formula & case & method & oxygen-silicon distance in the activated complex (bond being broken) [Å] & magnitude of the imaginary vibrational wavenumber at the saddle point, slab kept rigid [cm⁻¹] & net charge on the adsorbate at the saddle point (Bader partitioning) [e] & ZPE correction to E$_a$,fwd [eV] \\
\hline
reaction SiOH* → OH* + Si* on Si-terminated tetragonal MoSi2(112) & - & rev-vdW-DF2 & 1.77 & 159 & -0.19 & -0.01 \\
surface reaction SiHOC(CH$_3$)(CHC(CH$_3$)(O))_ads → acac_ads + SiH_ads on Mo(110) & acac: acetylacetonate & rev-vdW-DF2 & 2.21 & 99 & -1.74 & -0.01 \\